DFT results

Compound & Symmetry & Functional & Remark & Excess enthalpy over a mechanical mixture of I4/mcm KAu4Sn2 and I4/mcm KAu4Ge2 [meV per atom] \\
\hline
ordered KAu4Sn0.5Ge1.5 & Fmm2 & PET-OMAD-S (machine-learned potential) & doubtful: the cell and its end members may not have kept one structure & 4.467 \\